HfNbCN in P4/mmm, tetragonal; DFT (LDA); density of states within about 0.2 eV of the Fermi energy: 0.343 states/eV per atom; Fermi-surface average of v_F: 8.126 10⁵ m/s
PdNiGeSi in Pm, +1.6% uniaxial strain along [100]; DFT-r2SCAN; density of states within about 0.2 eV of the Fermi energy: 0.296 states/eV per atom
In2Sb2AlP5 in Cm, on the lattice of In2Ga2AlP5; DFT-PBEsol; density of states within about 0.2 eV of the Fermi energy: 0.116 states/eV per atom
NbZn2 in Fd-3m; DFT-PBEsol; density of states within about 0.2 eV of the Fermi energy: 0.356 states/eV per atom
hcp Ta in P63/mmc, hexagonal; DFT (LDA); density of states within about 0.2 eV of the Fermi energy: 1.302 states/eV per atom; Fermi-surface average of v_F: 4.820 10⁵ m/s
GaBNSb in R3m, rhombohedral, at 9 GPa; LAK; density of states within about 0.2 eV of the Fermi energy: 0.090 states/eV per atom
B2NAs in P-6m2, hexagonal, on the lattice of B2NP; DFT-r2SCAN; density of states within about 0.2 eV of the Fermi energy: 0.002 states/eV per atom
2H-Ag, -1.5% biaxial strain in the (11-20) plane; DFT (LDA); density of states within about 0.2 eV of the Fermi energy: 0.289 states/eV per atom; Fermi-surface average of v_F: 12.93 10⁵ m/s
CoNi3Ge4 in Pm, -1.2% biaxial strain in the (001) plane; DFT-PBEsol; density of states within about 0.2 eV of the Fermi energy: 0.326 states/eV per atom; strain energy: 2.914 meV per atom; ⟨σ_∥⟩ (tension positive): -2.988 GPa
In2Ga2As3F3 in R3, rhombohedral, on the lattice of In2Ga2P3F3; DFT (LDA); density of states within about 0.2 eV of the Fermi energy: 0.213 states/eV per atom
ordered Ge0.125Sn0.875 in P-43m, cubic; PBEsol+D3(BJ); density of states within about 0.2 eV of the Fermi energy: 0.078 states/eV per atom
InAlAsBi in P3m1, trigonal; PBE+D3; density of states within about 0.2 eV of the Fermi energy: 0.151 states/eV per atom; Fermi-surface average of v_F: 3.246 10⁵ m/s
MoAlN in P4/nmm, tetragonal, on the lattice of NbAlN; DFT-PBE; density of states within about 0.2 eV of the Fermi energy: 0.550 states/eV per atom
Mo3TlN in Pm-3m, cubic; DFT-PBE; density of states within about 0.2 eV of the Fermi energy: 0.622 states/eV per atom; shear modulus (VRH average): 118.5 GPa; Hill Young's modulus E_H: 303.3 GPa; elastic tensor component C11: 442.7 GPa; elastic tensor component C12: 121.9 GPa; elastic tensor component C44: 96.67 GPa
Hf2TiCrN4 in P2/m, monoclinic, +3% biaxial strain in the (100) plane, other dimensions held; DFT-PBEsol; density of states within about 0.2 eV of the Fermi energy: 0.536 states/eV per atom; spin polarisation in the vicinity of the Fermi level: 8.91 %; maximum atom-resolved spin moment: 1.828 μB
MnCo in P-6m2, hexagonal, +3% uniaxial strain along [0001], other dimensions held; DFT (LDA); density of states within about 0.2 eV of the Fermi energy: 1.320 states/eV per atom; Fermi-surface average of v_F: 3.222 10⁵ m/s; strain energy: 16.57 meV per atom; stress along the uniaxial loading direction (positive for tension): 17.40 GPa